First-principles data

r²SCAN predicts that the (100) surface of ScAlGe (space group C2/m) (8.2 Å film) has a surface energy γ of 0.99 J/m^2. PET-OMAD-S (machine-learned potential) predicts that the (0001) face of YPt2Pd3 (space group R-3m) (14.0 Å thin film) has a surface energy γ of 1.42 J/m^2. r²SCAN gives the (101) surface of Ru4CuAl5 (space group P4/mmm) (11.8 Å film) a surface energy γ of 2.70 J/m^2. r²SCAN predicts that the (100) face of Ti5Au2Al (space group I4/mmm) (6.0 Å thin film) has a surface energy γ of 1.84 J/m^2. PBEsol+D3(BJ) gives the (110) face of Zn3S2Se (space group Cmc21) (3.8 Å thin film) (remark: doubtful: it includes the strain energy of another functional's geometry) a surface energy γ of 0.59 J/m^2. HSE predicts that the (11-20) surface of SnSi3C (space group R3m) (5.5 Å film) (remark: doubtful: it includes the strain energy of another functional's geometry) has a surface energy γ of 0.89 J/m^2. SCAN+rVV10 predicts that the (11-20) surface of Be2Hf (space group P6/mmm) (3.8 Å film) has a surface energy γ of 2.67 J/m^2. r2SCAN+rVV10 predicts that the (010) surface of Pb3CdSSe3 (space group Cm) (8.4 Å film) (remark: doubtful: it includes the strain energy of another functional's geometry) has a surface energy γ of 0.44 J/m^2.